DFT results

* ordered Mg0.5Zn0.5I2 in P2/m, monoclinic: DFT-LDA (remark: doubtful: it includes the strain energy of another functional's geometry) alloy formation enthalpy from the P-3m1 parent compounds MgI2 and ZnI2 6.468 meV per atom